First-principles data

Task: estimate the r²SCAN+rVV10 result for P6₃/mmc Ho(10-11) on a P2₁3 RuGe(100) substrate.
Answer: d_min (film–substrate) 2.57 angstrom and dipole potential step across the interface -1.41 eV

Task: estimate the HSE06 + SOC result for the interface of In₀.₃₇₅Al₀.₅Ga₀.₁₂₅N with In₀.₀₆₂₅Al₀.₉₃₇₅N on a (0001) GaN substrate.
Answer: conduction-band offset (In₀.₀₆₂₅Al₀.₉₃₇₅N minus In₀.₃₇₅Al₀.₅Ga₀.₁₂₅N) 1.53 eV and calculated band gap E_g of In₀.₀₆₂₅Al₀.₉₃₇₅N 4.72 eV

Q: What does r²SCAN+rVV10 give for the Pt(001)/LaInO₃(001) (orthorhombic perovskite type) interface (remark: this method failed a lab check: a work of adhesion's change between two substrates)?
A: The reversible work per unit area to separate the interface into two free surfaces is 1.99 J/m², the W_ad (capped at 2γ_metal) is 1.99 J/m² and the contact angle θ is 102 deg.

Task: estimate the r²SCAN+rVV10 with HSE06 band edges result for a R-3m SrSn₂As₂(0001) contact on P6₃mc AlN(11-20) (remark: this method failed a lab check: a barrier's change between two metals on one substrate).
Answer: n-type Schottky barrier 2.84 eV and p-type Schottky barrier 2.80 eV

Task: estimate the r²SCAN+rVV10 result for LaCuO3 (Pbcm) (partner: Au(111)).
Answer: W_ad on Au(111) (r²SCAN+rVV10) 0.89 J/m²

Task: estimate the r²SCAN+rVV10 result for Fm-3m NaCl(100) on a R-3m Sr₃P₂O₈(0001) substrate.
Answer: work per unit area to separate the interface into two free surfaces 0.437 J/m², d_min (film–substrate) 2.21 angstrom and dipole potential step across the interface 1.30 eV

Task: estimate the r²SCAN+rVV10 with HSE06 band edges result for the Fm-3m NaF(100)/P-4m2 HgCdTe₂(100) [zincblende (110)] heterojunction, lattice match 3.
Answer: valence-band offset (NaF minus HgCdTe₂) -4.60 eV and conduction-band offset (NaF minus HgCdTe₂) 3.80 eV

Q: What does DFT (r2SCAN) give for a HfRh electrode on Al₂O₃ (remark: a learned potential made the glass)?
A: The Φ_m of the separated electrode is 3.63 eV and the unrelaxed work of separation is 2.98 J/m².

Task: estimate the HSE06 + SOC result for the interface of In₀.₃₇₅Ga₀.₆₂₅As with In₀.₃₁₂₅Al₀.₆₈₇₅As on a (001) In₀.₃₇₅Ga₀.₆₂₅As substrate.
Answer: conduction-band offset (In₀.₃₁₂₅Al₀.₆₈₇₅As minus In₀.₃₇₅Ga₀.₆₂₅As) 0.760 eV, valence-band offset (In₀.₃₇₅Ga₀.₆₂₅As minus In₀.₃₁₂₅Al₀.₆₈₇₅As) 0.348 eV, calculated band gap E_g of In₀.₃₇₅Ga₀.₆₂₅As 0.743 eV and calculated band gap E_g of In₀.₃₁₂₅Al₀.₆₈₇₅As 1.85 eV

Q: What does DFT (r2SCAN) give for HfCaO₃ (R3c)?
A: The volumetric mass density is 6.81 g/cm³, the energy relative to competing phases is 16 meV per atom and the cohesive energy is 7.03 eV per atom.

Task: estimate the r²SCAN+rVV10 result for Pnma Sn₂S₃(001) on a C2/c Lu₂SiO₅(11-1) substrate.
Answer: work per unit area to separate the interface into two free surfaces 0.691 J/m², d_min (film–substrate) 2.28 angstrom and dipole potential step across the interface 1.05 eV

Task: estimate the r²SCAN+rVV10 with HSE06 band edges result for the P6₃/m Si₃N₄(10-10)/R-3m GeSb₂Te₄(0001) heterojunction.
Answer: valence-band offset (Si₃N₄ minus GeSb₂Te₄) -1.86 eV and conduction-band offset (Si₃N₄ minus GeSb₂Te₄) 3.71 eV

Q: What does r²SCAN+rVV10 give for Fm-3m Au(100) on a P4/nmm SnO(001) substrate (remark: this method failed a lab check: work of separation)?
A: The work per unit area to separate the interface into two free surfaces is 1.17 J/m².

Q: What does HSE06 + SOC give for the interface of In₀.₉₃₇₅Ga₀.₀₆₂₅As with In₀.₆₂₅Al₀.₃₇₅As₀.₈₇₅P₀.₁₂₅ on a (001) GaSb substrate?
A: The conduction-band offset (In₀.₆₂₅Al₀.₃₇₅As₀.₈₇₅P₀.₁₂₅ minus In₀.₉₃₇₅Ga₀.₀₆₂₅As) is 0.518 eV, the valence-band offset (In₀.₉₃₇₅Ga₀.₀₆₂₅As minus In₀.₆₂₅Al₀.₃₇₅As₀.₈₇₅P₀.₁₂₅) is 0.107 eV, the calculated band gap E_g of In₀.₉₃₇₅Ga₀.₀₆₂₅As is 0.241 eV and the calculated band gap E_g of In₀.₆₂₅Al₀.₃₇₅As₀.₈₇₅P₀.₁₂₅ is 0.865 eV.

Q: What does HSE06 + SOC give for the interface of Al₀.₁₈₇₅Ga₀.₈₁₂₅N with In₀.₁₂₅Al₀.₈₇₅N on a (0001) Al₀.₁₈₇₅Ga₀.₈₁₂₅N substrate?
A: The conduction-band offset (In₀.₁₂₅Al₀.₈₇₅N minus Al₀.₁₈₇₅Ga₀.₈₁₂₅N) is 0.436 eV, the calculated band gap E_g of Al₀.₁₈₇₅Ga₀.₈₁₂₅N is 3.60 eV and the calculated band gap E_g of In₀.₁₂₅Al₀.₈₇₅N is 4.38 eV.

Q: What does DFT (r2SCAN) give for a film of SrGe on Ge(111)?
A: The specific interfacial energy is 0.344 J/m².